Simulation summary

MgZrN2 (R-3m) was studied in r2SCAN, where its volume equals 11 A^3/atom.

Within HSEsol, ordered Mg0.25Zn0.75S (I-42m) is found to have a heat of formation of -1.1 eV atom⁻¹.

Within r2SCAN, the (21-31) surface of TeO3 (R-3c) is found to have an E_surf of 1.3 J m⁻².

Within r2SCAN+rVV10, F7HfSm (P2_1) is found to have a volume of 16 A^3/atom.

Within r2SCAN, the (111) surface of BaSbF5 (Pbcm) is found to have an E_surf of 0.3 J m⁻².

Within r2SCAN, FeGeSc (P-62m) is found to have a calculated density of 5.87 g cm⁻³, an energy relative to the most stable decomposition products of 23 meV per atom, a cohesive energy of 4.76 eV atom⁻¹ and an electronic density of states at the Fermi level N(EF) of 0.24 per eV per atom.

The (100) surface of α-N3Rb (I4/mcm) was studied in r2SCAN+rVV10, where its E_surf equals 0.3 J m⁻².

Within r2SCAN, the (10-13) surface of C14 Laves phase ScTc2 (P6_3/mmc) is found to have an E_surf of 2.4 J m⁻².

CaCo2Ge2 (I4/mmm) was studied in r2SCAN (remark: the magnetic order is undecided), where its total magnetic moment per atom equals 0.0 Bohr magnetons per atom.

Within r2SCAN+DMFT on the frontier bands at 600 K with U = 2.2 eV and J = 0.19 eV, paramagnetic, Li2O3Rh (C2/m) (u: 2.2, j: 0.19, bands: r2scan, kelvin: 600) is found to have a paramagnetic gap from DMFT on the frontier bands of 0.0 eV and a single-axis long-lived local moment of the paramagnetic phase with the frontier bands treated in DMFT of 0.8 Bohr magnetons.

Within vdW-DF-cx, Te4Ti5 (I4/m) is found to have a total magnetic moment per atom of 0.0 Bohr magnetons per atom.

The (121) surface of K5Te3 (I4/m) was studied in r2SCAN, where its E_surf equals 0.2 J m⁻².

Within r2SCAN, GeNdTi (P4/nmm) (remark: 4f moments left out; the magnetic order is undecided) is found to have a total magnetic moment per atom of 0.5 Bohr magnetons per atom.

Within r2SCAN, Ag3Al2Ba (Cmcm) is found to have a bulk modulus B0 of 60 GPa.

Within r2SCAN, Ni2Ge (Pnma) is found to have a bulk modulus B0 of 185 GPa.

cubic Laves phase Co2Y was studied in r2SCAN, where its largest atom-resolved magnetic moment equals 1.47 Bohr magnetons, its μ0M equals 0.50 T, its abs(P(EF)) equals 75 % and its energy of the lowest non-ferromagnetic order relative to the ferromagnetic state equals 35 meV per magnetic atom. Experimentally, Co2Y (amorphous) has a saturation moment per atom of 1.07 μB (approximate, moment per Co atom).

The (010) surface of LaNiO6RuSr (Pc) was studied in r2SCAN, where its E_surf equals 1.3 J m⁻².

The (20-25) surface of Fe3MnZr2 (R-3m) was studied in r2SCAN, where its workfunction equals 3.6 eV.

Within r2SCAN, F2OTi (P4/mmm) is found to have a G of 76 GPa and a modulus of elasticity in tension of 194 GPa.

Within r2SCAN, C2PbTi3 (P6_3/mmc) is found to have a G of 105 GPa and a modulus of elasticity in tension of 258 GPa.

Within r2SCAN+U, NdCrTeO6 (P-31c) (remark: 4f moments left out) is found to have a largest atom-resolved magnetic moment of 2.43 Bohr magnetons, a μ0M of 0.00 T and an energy of the lowest non-ferromagnetic order relative to the ferromagnetic state of -5 meV per magnetic atom.

BaCaGe2Ni3 (Pmma) was studied in r2SCAN, where its total magnetic moment per atom equals 0.0 Bohr magnetons per atom.

AsTeTi (Immm) was studied in r2SCAN, where its heat of formation equals -0.8 eV atom⁻¹.

The (010) surface of AsMgPSi (Cc) was studied in r2SCAN, where its E_surf equals 0.8 J m⁻².

Y2MoO6 (I-42m) was studied in G0W0 with the Bethe-Salpeter equation (from r2SCAN), where its lowest zero-momentum exciton energy EX (G0W0/BSE) equals 4.44 eV and its calculated excitonic binding energy entering the optical bandgap equals 1.63 eV.

Within r2SCAN, CuHf2Pt3 (P4mm) is found to have a volume of 17 A^3/atom.

Within r2SCAN, inverse Heusler CoFe2Ga is found to have a heat of formation of -0.1 eV atom⁻¹.

AlC2Nb3 (P6_3/mmc) was studied in r2SCAN, quasi-harmonic to first order, where its αc (300 K, r²SCAN) equals 4.8 ×10⁻⁶ K⁻¹.

Within r2SCAN+rVV10, Cl4HgLi2 (I-42m) is found to have a bulk modulus B0 of 17 GPa.

Within r2SCAN, the (0001) surface of 0D Cs3I9Sb2 is found to have an E_surf of 0.1 J m⁻².

Within r2SCAN+rVV10, Ag2MgSe4Sn (I-42m) is found to have a calculated density of 5.19 g cm⁻³, an energy relative to the most stable decomposition products of 32 meV per atom and a cohesive energy of 3.35 eV atom⁻¹.

kyanite (Al2O5Si) was studied in r2SCAN, where its heat of formation equals -3.2 eV atom⁻¹. Experimentally, it has a formation enthalpy of -2593.8 kJ/mol (kyanite, 298.15 K).